Calculated properties

With CHGNet 0.3.0 (machine-learned potential), we obtain for CoSb2-type IrN2 (remark: doubtful) an average volume per atom of 9.3 Å3/atom. With PET-OMat-S (machine-learned potential), we obtain for Pd5Cu4Ge2Sb (space group P3m1) an average volume per atom of 15.0 Å3/atom. Calculations on TiNbRh6In4 (space group Cmmm) with SevenNet-l3i5 (machine-learned potential) yield an average volume per atom of 16.8 Å3/atom. Calculations on MoMn2Al5 intermetallic (space group I4/mmm) (-1.5% uniaxial deformation along [100]) with PBEsol yield an average volume per atom of 13.7 Å3/atom. With HSE06, we obtain for C9Fe3O9Te2 (space group P-1) (under an applied pressure of 1.5 GPa) an electron effective mass of 3.66 mₑ. Calculations on Sr2Pt6Si (space group C2/m) (-1.5% uniaxial strain along [100]) with HSE06 yield an electronic density of states near the Fermi level (within about 0.2 eV) of 0.248 states/eV per atom, a strain energy of 2.240 meV atom⁻¹ and an applied uniaxial stress (σ > 0 for tension) of -2.552 GPa. With PBEsol, we obtain for Ce3LuTe2SeS (space group Pm) (lattice fixed to that of La3LuTe2SeS) a nearest-neighbor distance averaged over all atoms of 2.892 angstrom and an avg. NN distance at the Ce site (6 neighbors) of 3.058 angstrom. Calculations on MnIrCoGe (manganese iridium cobalt germanide) (space group F-43m) with PBEsol yield an electronic density of states near the Fermi level (within about 0.2 eV) of 0.261 states/eV per atom, a Fermi velocity averaged over the Fermi surface of 5.828 10⁵ m/s, a spin polarisation in the vicinity of the Fermi level of 96.93 %, a Hill shear modulus of 75.26 GPa, an E_Hill of 204.0 GPa and an elastic stiffness c11 of 291.4 GPa. With LAK, we obtain for CsVAs2O7 (space group C2) ((010) biaxial strain, ε = +3%) a maximum local spin moment of 1.862 μB. Calculations on CdSn4Se5 (cadmium tin selenide) (space group I4/mmm) with optPBE-vdW yield a computed band gap E_g of 0.00 eV. With PBEsol, we obtain for Cu3In intermetallic (space group Fm-3m) an average volume per atom of 13.7 Å3/atom. With HSE06+D3(BJ), we obtain for C4H9NO4Se (space group Pc) ((001) biaxial strain, ε = -0.8%) a computed E_g (direct) of 5.282 eV and a reciprocal of the direction-averaged inverse hole effective mass of 2.169 mₑ.